Simulation summary

crystal & symmetry & system & theory & remark & result & observed \\
\hline
dissociative electron capture by gaseous RuCl(CO) to give Ru(CO) + Cl⁻ & - & - & ωB97M-V//ωB97X-D3(BJ) & not checked against measurements; a ground state's spin is unsure & thermochemical threshold energy at 0 K -0.01 eV & - \\
bare non-crystalline InGaZnO4 & - & C atom (in C2H6Al; bonded to 3 H and Al, and to Zn of the surface) of reacted AlMe3 (split into C2H6Al (on O and Zn) and CH3 (on In)), at a coverage of 0.86/nm² & HSE06 ΔSCF on r²SCAN+rVV10 geometries & its lab check passed, but had no case like this; one small patch, and a learned potential made the glass; other products may be lower & core-level C 1s binding energy (from the vacuum level of the adsorbate-free surface, calibrated to one measured line) 290.14 eV & - \\
AlH(CH3) adsorbed on the Al-terminated Al3Ta(110) surface & - & - & rev-vdW-DF2 & this method missed its lab check & formation energy (against Al(s) and CH4(g)) 0.04 eV & - \\
borophosphosilicate glass with three B and two P to 14 Si (modelled as Si28B6P4O75) & - & reaction B-O + H2 → B-H + H-O of one molecule with one B-O bond, at one 1.35 Å bond picked as typical, with the attacked B bonded to 3 O, and the leaving O to 1 B and 1 Si at an angle of 142° to the bond & transition-state theory on r²SCAN+rVV10 & not checked against measurements; the glass is a bond-switching model; no tunnelling or back reaction & log10 of the prefactor in s⁻¹ (including the zero-point term, 25 °C) 10.1; log10 of the rate constant in s⁻¹ (once the molecule is beside the bond, 400 °C) -6.0; log10 of the rate per bond in s⁻¹ (in equilibrium with the gas at 1 bar, 400 °C) -9.6; log10 of the prefactor in s⁻¹ (including the zero-point term, 400 °C) 10.2; log10 of the rate constant in s⁻¹ (once the molecule is beside the bond, 900 °C) 0.8; log10 of the rate per bond in s⁻¹ (in equilibrium with the gas at 1 bar, 900 °C) -2.8 & - \\
amorphous multicomponent oxide with In, Ga and Zn cations in a mole ratio of 3:1:1 & - & In atom (with a share of the trapped electrons; neighbours O at 2.08, 2.14, 2.23 and 2.28 Å; nearest metal In at 2.76 Å; 2.11 Å from the defect) at an O vacancy holding one H (charge -1; as H on metal; the missing O was bonded to 2 In and 1 Zn; nearest metals In at 1.6 Å, In at 2.1 Å, In at 2.2 Å, Zn at 2.6 Å and Zn at 3.1 Å) & HSE06 on r²SCAN geometries & such values missed their lab check, which had only other elements; a learned potential made the glass; it may ionize in a larger cell; metals trap two of the electrons, and in HSE06 such forms are almost never as stable as charge +1 & quadrupole coupling C_Q of ¹¹⁵In -260 MHz; field-gradient asymmetry η 0.06 & - \\
one excess Ca atom in hydrogenated a-SiCN at 39 at.% H & - & ground-state site in each structural model, averaged over models & DD-PBE0 on r²SCAN geometries & not checked against measurements; the glass is a bond-switching model & transition level above valence band (+2/0) 2.70 eV & - \\
P substituting for one Ru atom at a depth of 4.3 Å in Al-terminated RuAl(100) & - & - & rev-vdW-DF2 & - & height of P above the clean surface's top atoms -4.63 Å; displacement of P from the lattice site 0.33 Å; distance from P to the nearest Ru 2.50 Å; distance from P to the nearest Al 2.57 Å; Bader charge of P -1.13 e; largest displacement of a host atom 0.17 Å & - \\
HF* dissociation to F* and H* on the Ru(0001) surface & - & - & r²SCAN+rVV10//rev-vdW-DF2 & the same calculation in rev-vdW-DF2 missed its lab check & activation barrier from the adsorbed reactant 0.36 eV; energy of the transition state relative to the gas-phase reactant 0.03 eV & - \\
Zr4Al3 & P6/mmm & r2SCAN structure & DFT-HSE06 & - & ballistic conductance per area (across the (0001) plane) 0.465 ×10¹⁵ S/m²; ballistic conductance per area (across the (10-10) plane) 0.284 ×10¹⁵ S/m²; ballistic conductance per area (across the (11-20) plane) 0.282 ×10¹⁵ S/m²; ballistic conductance per area (across the (10-11) plane) 0.433 ×10¹⁵ S/m² & - \\
NH/a-HfO2 with 6.7 surface OH groups per nm² & - & molecularly adsorbed at 0.84 per nm² & r²SCAN+rVV10 & one small patch, and a learned potential made the glass; a bond of the surface opens & net Bader charge on the adsorbate -0.42 e; vacuum level shift on adsorption -0.03 eV; magnitude of the adsorbate's Hirshfeld spin moment 0.00 μB & - \\
interstitial Cu in amorphous La2O3 & - & ground-state site in each structural model, averaged over models & PBEsol on r²SCAN geometries & not checked against measurements; a learned potential made the glass; a charge between them is left out, as it didn't stay on the guest & transition level above valence band (+1/-1) 2.57 eV & - \\
aqueous-phase Si–N bond cleavage by H2O in the silicon nitride model cluster Si(NH2)2F-NHSiH3 & - & microsolvated by 6 additional waters, in pure water, associative channel & PBE0-D3(BJ)/SMD//B3LYP-D4 & this method missed its lab check; in ωB97M-V/SMD it lies below a neighboring minimum, so is no barrier from that side & Gibbs energy of the second transition state relative to the separated reactants (H transfer, 25 °C) 43.1 kJ/mol; Gibbs energy of the third transition state relative to the separated reactants (2 H transfers, 25 °C) 40.8 kJ/mol; Gibbs energy of the fifth transition state relative to the separated reactants (H transfer, 25 °C) 8.1 kJ/mol & - \\
six-coordinate site of α-AlF3(01-12) & - & ligand transfer F* + Si(CH3)4 → CH3* + SiF(CH3)3, which hands CH3 to a top Al atom (originally bonded to 6 F), surface unit cell of 1.92 nm² & r²SCAN+rVV10 & - & C-Al distance at the transition state (a bond that the reaction forms) 2.01 Å; Si-F distance at the transition state (a bond that the reaction forms) 2.42 Å; Si-C distance at the transition state (a bond that the reaction breaks) 2.68 Å; F-Al distance at the transition state (a bond that the reaction breaks, shorter of two) 1.69 Å; F-Al distance at the transition state (a bond that the reaction breaks, longer of two) 4.17 Å; lower bound on the transition state's imaginary frequency 97 cm-1 & - \\
reaction AlBrI3(a) → AlBrI2(a) + I(a) on Al-terminated γ-TiAl(110) & - & - & r²SCAN+rVV10//rev-vdW-DF2 & the same calculation in rev-vdW-DF2 missed its lab check; the slab's lower magnetic state isn't used & activation barrier from the adsorbed reactant 0.07 eV & - \\
MoSi2 & I4/mmm & C11b phase & DFT-r2SCAN & - & lattice constant a 3.202 Å; lattice constant c 7.817 Å & a = 3.2, c = 7.861 Å (tetragonal CaC2 type) \\
hydrolysis of the Si–Ge bond in the SiGe cluster model SiH2F-GeH3 by H2O in aqueous solution & - & microsolvated by 3 additional waters, in pure water, associative channel & r²SCAN-D4/SMD//B3LYP-D4 & this method missed its lab check; ωB97M-V's barriers for Ge and SiGe are far above those from measured etch rates & Gibbs energy barrier at 25 °C (largest rise from the reactants or any minimum reached first) 65.4 kJ/mol; log10 of the Eyring rate per bond in s⁻¹ (25 °C, in pure water) 1.3 & - \\